First-principles data

formula  space group  system  theory  net spin on all the Al atoms [electrons]  net spin on all the Ca atoms [electrons]  net spin on all the O atoms [electrons]  net spin on all the Si atoms [electrons]
α-alumina  R-3c, no. 167  Si_Al-Ca_Al associate, charge state +2, total spin 1, approximate point group C1  PBEsol on HSE06 geometries  -0.01  0.03  1.98  0.00